DFT results

Crystal & Symmetry & Functional & Result \\
\hline
monoclinic potassium sodium protactinium oxide K2NaPaO4 & P2/m, no. 10 & r2SCAN + spin-orbit coupling & valence-band spin-splitting energy 0.00 meV; valence-band spin-splitting strength α_v 0.00 eV Å; conduction-band spin splitting 0.00 meV; spin-splitting parameter α of the conduction band 0.00 eV Å \\
monoclinic Li2NbO2N & C2/c, no. 15 & r2SCAN + spin-orbit coupling & valence-band spin-splitting energy 0.00 meV; valence-band spin-splitting strength α_v 0.00 eV Å; conduction-band spin splitting 0.00 meV; spin-splitting parameter α of the conduction band 0.00 eV Å \\
monoclinic rubidium yttrium scandium oxide Rb3Y2ScO6 & C2/m, no. 12 & r2SCAN + spin-orbit coupling & valence-band spin-splitting energy 0.00 meV; valence-band spin-splitting strength α_v 0.00 eV Å; conduction-band spin splitting 0.00 meV; spin-splitting parameter α of the conduction band 0.00 eV Å \\
Bi2SeS2 & Immm & r2SCAN + spin-orbit coupling & valence-band spin-splitting energy 0.00 meV; valence-band spin-splitting strength α_v 0.00 eV Å; conduction-band spin splitting 0.00 meV; spin-splitting parameter α of the conduction band 0.00 eV Å \\
tetragonal radium titanium sulfide Ra3TiS5 & I4/mcm, no. 140 & r2SCAN + spin-orbit coupling & valence-band spin-splitting energy 0.00 meV; valence-band spin-splitting strength α_v 0.00 eV Å; conduction-band spin splitting 0.00 meV; spin-splitting parameter α of the conduction band 0.00 eV Å \\
monoclinic thallium lead yttrium chloride TlPb2YCl8 & P2/m, no. 10 & r2SCAN + spin-orbit coupling & valence-band spin-splitting energy 0.00 meV; valence-band spin-splitting strength α_v 0.00 eV Å; conduction-band spin splitting 0.00 meV; spin-splitting parameter α of the conduction band 0.00 eV Å \\
orthorhombic Sn2(BF4)F3 & Pnma, no. 62 & r2SCAN + spin-orbit coupling & valence-band spin-splitting energy 0.00 meV; valence-band spin-splitting strength α_v 0.00 eV Å; conduction-band spin splitting 0.00 meV; spin-splitting parameter α of the conduction band 0.00 eV Å \\
monoclinic calcium aluminum titanium oxide CaAl2TiO6 & C2/c, no. 15 & r2SCAN + spin-orbit coupling & valence-band spin-splitting energy 0.00 meV; valence-band spin-splitting strength α_v 0.00 eV Å; conduction-band spin splitting 0.00 meV; spin-splitting parameter α of the conduction band 0.00 eV Å \\
triclinic C5H10N7NaO2 & P-1, no. 2 & r2SCAN + spin-orbit coupling & valence-band spin-splitting energy 0.00 meV; valence-band spin-splitting strength α_v 0.00 eV Å; conduction-band spin splitting 0.00 meV; spin-splitting parameter α of the conduction band 0.00 eV Å \\
monoclinic strontium uranium oxide Sr3UO6 & P2_1/c, no. 14 & r2SCAN + spin-orbit coupling & valence-band spin-splitting energy 0.00 meV; valence-band spin-splitting strength α_v 0.00 eV Å; conduction-band spin splitting 0.00 meV; spin-splitting parameter α of the conduction band 0.00 eV Å \\
triclinic C14H12F12I2N2 & P-1, no. 2 & r2SCAN + spin-orbit coupling & valence-band spin-splitting energy 0.00 meV; valence-band spin-splitting strength α_v 0.00 eV Å; conduction-band spin splitting 0.00 meV; spin-splitting parameter α of the conduction band 0.00 eV Å \\
orthorhombic BaHgGeSe4 & Ama2, no. 40 & r2SCAN + spin-orbit coupling & valence-band spin-splitting energy 0.00 meV; valence-band spin-splitting strength α_v 0.09 eV Å; conduction-band spin splitting 0.00 meV; spin-splitting parameter α of the conduction band 0.14 eV Å \\
triclinic lithium lead cerium bromide Li2PbCeBr8 & P-1, no. 2 & r2SCAN + spin-orbit coupling & valence-band spin-splitting energy 0.00 meV; valence-band spin-splitting strength α_v 0.00 eV Å; conduction-band spin splitting 0.00 meV; spin-splitting parameter α of the conduction band 0.00 eV Å \\
cubic Ba2NF & Fd-3m, no. 227 & r2SCAN + spin-orbit coupling & valence-band spin-splitting energy 0.00 meV; valence-band spin-splitting strength α_v 0.00 eV Å; conduction-band spin splitting 0.00 meV; spin-splitting parameter α of the conduction band 0.00 eV Å \\
rhombohedral Rb2PdTe3O12 & R-3m, no. 166 & r2SCAN + spin-orbit coupling & valence-band spin-splitting energy 0.00 meV; valence-band spin-splitting strength α_v 0.00 eV Å; conduction-band spin splitting 0.00 meV; spin-splitting parameter α of the conduction band 0.00 eV Å \\
monoclinic rubidium gold hydride Rb5AuH4 & C2/m, no. 12 & r2SCAN + spin-orbit coupling & valence-band spin-splitting energy 0.00 meV; valence-band spin-splitting strength α_v 0.00 eV Å; conduction-band spin splitting 0.00 meV; spin-splitting parameter α of the conduction band 0.00 eV Å \\
Cs4RbCuO2Se & P4/mmm & r2SCAN + spin-orbit coupling & valence-band spin-splitting energy 0.00 meV; valence-band spin-splitting strength α_v 0.00 eV Å; conduction-band spin splitting 0.00 meV; spin-splitting parameter α of the conduction band 0.00 eV Å \\
orthorhombic Li2BaPH & Cmcm, no. 63 & r2SCAN + spin-orbit coupling & valence-band spin-splitting energy 0.00 meV; valence-band spin-splitting strength α_v 0.00 eV Å; conduction-band spin splitting 0.00 meV; spin-splitting parameter α of the conduction band 0.00 eV Å \\
triclinic vanadium oxide V2O5 & P1, no. 1 & r2SCAN + spin-orbit coupling & valence-band spin-splitting energy 0.00 meV; conduction-band spin splitting 0.00 meV \\
monoclinic barium lanthanum technetium nitride BaLaTcN4 & P2_1/m, no. 11 & r2SCAN + spin-orbit coupling & valence-band spin-splitting energy 0.00 meV; valence-band spin-splitting strength α_v 0.00 eV Å; conduction-band spin splitting 0.00 meV; spin-splitting parameter α of the conduction band 0.00 eV Å \\
orthorhombic rubidium calcium bromide RbCaBr3 & Pnma, no. 62 & r2SCAN + spin-orbit coupling & valence-band spin-splitting energy 0.00 meV; valence-band spin-splitting strength α_v 0.00 eV Å; conduction-band spin splitting 0.00 meV; spin-splitting parameter α of the conduction band 0.00 eV Å \\
triclinic C5H11IN2OS & P-1, no. 2 & r2SCAN + spin-orbit coupling & valence-band spin-splitting energy 0.00 meV; valence-band spin-splitting strength α_v 0.00 eV Å; conduction-band spin splitting 0.00 meV; spin-splitting parameter α of the conduction band 0.00 eV Å \\
C22H14Cl2O & Pc & r2SCAN + spin-orbit coupling & valence-band spin-splitting energy 0.00 meV; conduction-band spin splitting 0.00 meV \\
orthorhombic rubidium phosphide Rb2P3 & Fmmm, no. 69 & r2SCAN + spin-orbit coupling & valence-band spin-splitting energy 0.00 meV; valence-band spin-splitting strength α_v 0.00 eV Å; conduction-band spin splitting 0.00 meV; spin-splitting parameter α of the conduction band 0.00 eV Å \\